Computed values

Within r²SCAN, 2H-BaNiO3 (ε_biax = -1% in the (11-20) plane) (remark: doubtful) is found to have a conduction-band effective mass of 1.48 m0.
Within r²SCAN, Y2FeMoCSi2 in Cm is found to have a density of states N(E) averaged over approximately E_F ± 0.2 eV of 0.601 states/eV per atom.
Within WC, CaPb2Te3 in Immm, No. 71 is found to have a m_h* (harmonic average over directions) of 0.166 m0.
Within MACE-MPA-0 (machine-learned potential), Ca2ScPd4Ge3 in P-4m2, No. 115 (remark: without LO-TO splitting) is found to have a highest-frequency Γ mode without LO–TO splitting of 206 1/cm.